Simulation summary

Calculations on LiTlSe2 (space group No. 122) with r²SCAN yield a shear elastic modulus of 13 GPa and a Young's modulus E of 34 GPa. Calculations on SbSe2 (space group No. 12) with G0W0 with spin-orbit coupling yield a computed Eg of 1.2 eV. Calculations on interstitial H in CuHgBeAlTe4 (space group No. 82) with r2SCAN, against HSE06's band edges yield a donor transition level below the conduction band minimum of 1.06 eV, a defect acceptor level above the valence band edge of 0.77 eV, a trap depth of the deepest defect level, relative to the nearest band edge of 0.77 eV and a H⁺ interstitial formation energy at the valence band edge of 1.12 eV. Calculations on the (10-14) face of (COS)(CO2)7 (space group No. 146) with r2SCAN+rVV10 yield a γ_surf of 0.1 J m⁻².